Within r2SCAN, GaMgLa (space group Pnma) is found to have a n(Ga 4p) per atom summed over filled states of 2.5 and a DOS-weighted average of E − EF over occupied Ga 4p states of -1.42 eV.